1. Ca2Ti2SnO8 (C2/m, monoclinic): HSE12s calculated direct band gap 5.194 eV
2. Ru5NiAl6 (P4/mmm, tetragonal), gold incorporated on the ruthenium sublattice (Au_Ru) (site 2 of 3), 1 in 20: r²SCAN+rVV10+SOC D(E) averaged from about 0.4 eV below to about 0.4 eV above E_F 0.557 states/eV per atom
3. V3O7 (Pmmn), neutral O vacancy (site 1 of 3), 40-atom cell, O-rich: DFT-r2SCAN (remark: doubtful: it includes the strain energy of another functional's geometry) ΔE_f 2.45 eV
4. Ba2Pt4NiGe3 (P-4m2, tetragonal), neutral platinum monovacancy (V_Pt) (site 1 of 3), 30-atom cell: HISS D(E) averaged from about 0.4 eV below to about 0.4 eV above E_F 0.507 states/eV per atom
5. Co5NiB2 (Pmn21, orthorhombic), carbon incorporated on the boron sublattice (C_B) (site 2 of 2), 1 in 8: DFT-PBEsol substitution energy E_sub 1.18 eV
6. Ti2NbAl9 (I4/mmm, tetragonal), hafnium incorporated on the titanium sublattice (Hf_Ti), 1 in 8: MACE-MPA-0 (machine-learned potential) substitution energy E_sub 0.09 eV
7. SnGe5 (P21/m, monoclinic), gallium incorporated on the tin sublattice (Ga_Sn), 1 in 8: DFT-PBEsol substitution energy E_sub -0.12 eV
8. BaScIrO6 (P312, trigonal), neutral interstitial lithium atom (Li_i), 27-atom cell: DFT-r2SCAN (remark: doubtful) D(E) averaged from about 0.4 eV below to about 0.4 eV above E_F 0.340 states/eV per atom, DOS spin polarization near E_F 96.61 %, cell spin magnetic moment 7 μB
9. Hf2VC3 (I4/mmm), (110) surface, 6.7 Å film: DFT-HSE06 (remark: doubtful: it includes the strain energy of another functional's geometry) surface energy γ 1.35 J m⁻²
10. face-centered cubic Co: DFT-r2SCAN unit-cell parameter a 3.514 Å; vs expt.: a = 3.544 Å (αCo (fcc))
11. In4GaAs4Sb (Cm, monoclinic): DFT-r2SCAN unit-cell parameter a 14.29 Å, unit cell dimension b 4.319 Å, lattice parameter c 10.58 Å, mass per unit volume 5.540 g cm⁻³, average distance from each atom to its closest neighbor 2.595 Å, conventional unit cell angle β 119.3 °
12. MoCoNi2Si5 (Imm2, orthorhombic), (100) surface plane, 3.8 Å film: DFT-PBEsol work function 4.76 eV